{"formula": "GaAs", "case": "S incorporated on the As sublattice adjacent to a H interstitial defect, in its lowest form at each charge", "xc": "HSE06", "change in formation energy at a hydrostatic volume change of -1.5% (charge 0) [meV]": 19, "change in formation energy at a hydrostatic volume change of +1.5% (charge 0) [meV]": -22, "change in formation energy at -2% biaxial strain in the (001) plane in the most favourable orientation (charge 0) [meV]": 25, "change in formation energy at +2% biaxial strain in the (001) plane in the most favourable orientation (charge 0) [meV]": -36, "change in formation energy at -1% strain under uniaxial stress along [110] in the most favourable orientation (charge 0) [meV]": -5, "change in formation energy at +1% strain under uniaxial stress along [110] in the most favourable orientation (charge 0) [meV]": -22}
{"formula": "GaP", "case": "Nb incorporated on the Ga sublattice, in its lowest form at each charge", "xc": "HSE06", "remark": "not checked against measurements", "change in formation energy at a hydrostatic volume change of -1.5% (charge +1, Fermi level at the valence band top) [meV]": 70, "change in formation energy at a hydrostatic volume change of +1.5% (charge +1, Fermi level at the valence band top) [meV]": -67, "change in formation energy at -2% biaxial strain in the (001) plane in the most favourable orientation (charge +1, Fermi level at the valence band top) [meV]": 118, "change in formation energy at +2% biaxial strain in the (001) plane in the most favourable orientation (charge +1, Fermi level at the valence band top) [meV]": -9, "change in formation energy at -1% strain under uniaxial stress along [110] in the most favourable orientation (charge +1, Fermi level at the valence band top) [meV]": 70, "change in formation energy at +1% strain under uniaxial stress along [110] in the most favourable orientation (charge +1, Fermi level at the valence band top) [meV]": 0}
{"formula": "beta-Ga2O3", "sg": "C2/m", "case": "Be on Ga's site next to Cl on O's site, in its lowest form at each charge", "xc": "HSE06", "remark": "the spin is unsure; not checked against measurements", "change in formation energy at a hydrostatic volume change of -1.5% (charge +2, Fermi level at the valence band top) [meV]": 54, "change in formation energy at a hydrostatic volume change of +1.5% (charge +2, Fermi level at the valence band top) [meV]": -59, "change in formation energy at -2% biaxial strain in the (001) plane (charge +2, Fermi level at the valence band top) [meV]": -181, "change in formation energy at +2% biaxial strain in the (001) plane (charge +2, Fermi level at the valence band top) [meV]": 345, "change in formation energy at -1% strain under uniaxial stress along [100] (charge +2, Fermi level at the valence band top) [meV]": -87, "change in formation energy at +1% strain under uniaxial stress along [100] (charge +2, Fermi level at the valence band top) [meV]": 88}
{"formula": "MgO", "case": "Al incorporated on the Mg sublattice adjacent to F incorporated on the O sublattice, in its lowest form at each charge", "xc": "HSE06", "remark": "the pair may not be bound; not checked against measurements", "change in formation energy at a hydrostatic volume change of -1.5% (charge +2, Fermi level at the valence band top) [meV]": 17, "change in formation energy at a hydrostatic volume change of +1.5% (charge +2, Fermi level at the valence band top) [meV]": -18, "change in formation energy at -2% biaxial strain in the (001) plane in the most favourable orientation (charge +2, Fermi level at the valence band top) [meV]": 74, "change in formation energy at +2% biaxial strain in the (001) plane in the most favourable orientation (charge +2, Fermi level at the valence band top) [meV]": -18, "change in formation energy at -1% strain under uniaxial stress along [110] in the most favourable orientation (charge +2, Fermi level at the valence band top) [meV]": 62, "change in formation energy at +1% strain under uniaxial stress along [110] in the most favourable orientation (charge +2, Fermi level at the valence band top) [meV]": 77}
{"formula": "monoclinic ZrO2", "sg": "P21/c", "case": "Ca on Zr's site next to a vacancy of O, in its lowest form at each charge", "xc": "HSE06", "remark": "the supercell may bias an open shell's anisotropy; not checked against measurements", "change in formation energy at a hydrostatic volume change of -1.5% (charge -1, Fermi level at the valence band top) [meV]": 105, "change in formation energy at a hydrostatic volume change of +1.5% (charge -1, Fermi level at the valence band top) [meV]": -88, "change in formation energy at -2% biaxial strain in the (001) plane (charge -1, Fermi level at the valence band top) [meV]": 202, "change in formation energy at +2% biaxial strain in the (001) plane (charge -1, Fermi level at the valence band top) [meV]": -200, "change in formation energy at -1% strain under uniaxial stress along [100] (charge -1, Fermi level at the valence band top) [meV]": 71, "change in formation energy at +1% strain under uniaxial stress along [100] (charge -1, Fermi level at the valence band top) [meV]": -72}
{"formula": "4H-SiC", "case": "Be incorporated on the Si sublattice adjacent to P incorporated on the C sublattice, in its lowest form at each charge", "xc": "HSE06", "remark": "not checked against measurements", "change in formation energy at a hydrostatic volume change of -1.5% (charge 0) [meV]": 169, "change in formation energy at a hydrostatic volume change of +1.5% (charge 0) [meV]": -169, "change in formation energy at -2% biaxial strain in the (001) plane (charge 0) [meV]": 305, "change in formation energy at -1% strain under uniaxial stress along [100] in the most favourable orientation (charge 0) [meV]": 6, "change in formation energy at +1% strain under uniaxial stress along [100] in the most favourable orientation (charge 0) [meV]": -120}
{"formula": "GaN", "case": "Fe incorporated on the Ga sublattice adjacent to a N interstitial, in its lowest form at each charge", "xc": "HSE06", "remark": "not checked against measurements", "change in formation energy at a hydrostatic volume change of -1.5% (charge 0) [meV]": 201, "change in formation energy at a hydrostatic volume change of +1.5% (charge 0) [meV]": -196, "change in formation energy at -2% biaxial strain in the (001) plane (charge 0) [meV]": 188, "change in formation energy at +2% biaxial strain in the (001) plane (charge 0) [meV]": -207, "change in formation energy at -1% strain under uniaxial stress along [100] in the most favourable orientation (charge 0) [meV]": 0, "change in formation energy at +1% strain under uniaxial stress along [100] in the most favourable orientation (charge 0) [meV]": -50}
{"formula": "Ge", "case": "substitutional Rh, in its lowest form at each charge", "xc": "HSE06", "change in formation energy at a hydrostatic volume change of -1.5% (charge 0) [meV]": -31, "change in formation energy at a hydrostatic volume change of +1.5% (charge 0) [meV]": 29, "change in formation energy at -2% biaxial strain in the (001) plane in the most favourable orientation (charge 0) [meV]": -190, "change in formation energy at +2% biaxial strain in the (001) plane in the most favourable orientation (charge 0) [meV]": -31, "change in formation energy at -1% strain under uniaxial stress along [110] in the most favourable orientation (charge 0) [meV]": -42, "change in formation energy at +1% strain under uniaxial stress along [110] in the most favourable orientation (charge 0) [meV]": -49}
{"formula": "HfO₂", "sg": "Pca2₁", "case": "Sc incorporated on the Hf sublattice adjacent to the O vacancy, in its lowest form at each charge", "xc": "HSE06", "remark": "not checked against measurements", "change in formation energy at a hydrostatic volume change of -1.5% (charge +1, Fermi level at the valence band top) [meV]": 1, "change in formation energy at a hydrostatic volume change of +1.5% (charge +1, Fermi level at the valence band top) [meV]": -12, "change in formation energy at -2% biaxial strain in the (001) plane (charge +1, Fermi level at the valence band top) [meV]": -110, "change in formation energy at +2% biaxial strain in the (001) plane (charge +1, Fermi level at the valence band top) [meV]": 38, "change in formation energy at -1% strain under uniaxial stress along [100] (charge +1, Fermi level at the valence band top) [meV]": -14, "change in formation energy at +1% strain under uniaxial stress along [100] (charge +1, Fermi level at the valence band top) [meV]": 5}
{"formula": "α-quartz SiO₂", "case": "C incorporated on the O sublattice adjacent to Zr incorporated on the Si sublattice, in its lowest form at each charge", "xc": "HSE06", "remark": "depends on the cell's size; not checked against measurements", "change in formation energy at a hydrostatic volume change of -1.5% (charge +2, Fermi level at the valence band top) [meV]": 10, "change in formation energy at a hydrostatic volume change of +1.5% (charge +2, Fermi level at the valence band top) [meV]": 2, "change in formation energy at -2% biaxial strain in the (001) plane (charge +2, Fermi level at the valence band top) [meV]": 110, "change in formation energy at +2% biaxial strain in the (001) plane (charge +2, Fermi level at the valence band top) [meV]": -55, "change in formation energy at -1% strain under uniaxial stress along [100] in the most favourable orientation (charge +2, Fermi level at the valence band top) [meV]": -64, "change in formation energy at +1% strain under uniaxial stress along [100] in the most favourable orientation (charge +2, Fermi level at the valence band top) [meV]": -103}
{"formula": "alpha-Al₂O₃", "case": "C interstitial defect, in its lowest form at each charge", "xc": "HSE06", "remark": "a doubtful state; the supercell may bias an open shell's anisotropy; not checked against measurements", "change in formation energy at a hydrostatic volume change of -1.5% (charge -1, Fermi level at the valence band top) [meV]": 306, "change in formation energy at a hydrostatic volume change of +1.5% (charge -1, Fermi level at the valence band top) [meV]": -312, "change in formation energy at -2% biaxial strain in the (001) plane (charge -1, Fermi level at the valence band top) [meV]": 709, "change in formation energy at +2% biaxial strain in the (001) plane (charge -1, Fermi level at the valence band top) [meV]": -1001, "change in formation energy at -1% strain under uniaxial stress along [100] in the most favourable orientation (charge -1, Fermi level at the valence band top) [meV]": 70, "change in formation energy at +1% strain under uniaxial stress along [100] in the most favourable orientation (charge -1, Fermi level at the valence band top) [meV]": -227}
{"formula": "cubic BAs", "sg": "F-43m", "case": "Zn on B's site, in its lowest form at each charge", "xc": "HSE06", "remark": "not checked against measurements", "change in formation energy at a hydrostatic volume change of -1.5% (charge -1, Fermi level at the valence band top) [meV]": 200, "change in formation energy at a hydrostatic volume change of +1.5% (charge -1, Fermi level at the valence band top) [meV]": -196, "change in formation energy at -2% biaxial strain in the (001) plane in the most favourable orientation (charge -1, Fermi level at the valence band top) [meV]": 292, "change in formation energy at +2% biaxial strain in the (001) plane in the most favourable orientation (charge -1, Fermi level at the valence band top) [meV]": -597, "change in formation energy at -1% strain under uniaxial stress along [110] in the most favourable orientation (charge -1, Fermi level at the valence band top) [meV]": 28, "change in formation energy at +1% strain under uniaxial stress along [110] in the most favourable orientation (charge -1, Fermi level at the valence band top) [meV]": -147}
{"formula": "ZnSe", "case": "In incorporated on the Zn sublattice adjacent to the Se vacancy, in its lowest form at each charge", "xc": "HSE06", "remark": "the pair may not be bound; not checked against measurements", "change in formation energy at a hydrostatic volume change of -1.5% (charge +3, Fermi level at the valence band top) [meV]": 240, "change in formation energy at a hydrostatic volume change of +1.5% (charge +3, Fermi level at the valence band top) [meV]": -239, "change in formation energy at -2% biaxial strain in the (001) plane in the most favourable orientation (charge +3, Fermi level at the valence band top) [meV]": 421, "change in formation energy at +2% biaxial strain in the (001) plane in the most favourable orientation (charge +3, Fermi level at the valence band top) [meV]": -3, "change in formation energy at -1% strain under uniaxial stress along [110] in the most favourable orientation (charge +3, Fermi level at the valence band top) [meV]": 198, "change in formation energy at +1% strain under uniaxial stress along [110] in the most favourable orientation (charge +3, Fermi level at the valence band top) [meV]": 4}
{"formula": "HfSiO4", "sg": "I41/amd", "case": "Ti on Hf's site next to interstitial H, in its lowest form at each charge", "xc": "HSE06", "remark": "the pair may not be bound; the supercell may bias an open shell's anisotropy; not checked against measurements", "change in formation energy at a hydrostatic volume change of -1.5% (charge -2, Fermi level at the valence band top) [meV]": 52, "change in formation energy at a hydrostatic volume change of +1.5% (charge -2, Fermi level at the valence band top) [meV]": -68, "change in formation energy at -2% biaxial strain in the (001) plane (charge -2, Fermi level at the valence band top) [meV]": -110, "change in formation energy at +2% biaxial strain in the (001) plane (charge -2, Fermi level at the valence band top) [meV]": 11, "change in formation energy at -1% strain under uniaxial stress along [100] in the most favourable orientation (charge -2, Fermi level at the valence band top) [meV]": -48, "change in formation energy at +1% strain under uniaxial stress along [100] in the most favourable orientation (charge -2, Fermi level at the valence band top) [meV]": -17}
{"formula": "InP", "case": "Sb incorporated on the In sublattice, in its lowest form at each charge", "xc": "HSE06", "change in formation energy at a hydrostatic volume change of -1.5% (charge +1, Fermi level at the valence band top) [meV]": 55, "change in formation energy at a hydrostatic volume change of +1.5% (charge +1, Fermi level at the valence band top) [meV]": -53, "change in formation energy at -2% biaxial strain in the (001) plane (charge +1, Fermi level at the valence band top) [meV]": 133, "change in formation energy at +2% biaxial strain in the (001) plane (charge +1, Fermi level at the valence band top) [meV]": 53, "change in formation energy at -1% strain under uniaxial stress along [110] (charge +1, Fermi level at the valence band top) [meV]": 63, "change in formation energy at +1% strain under uniaxial stress along [110] (charge +1, Fermi level at the valence band top) [meV]": 9}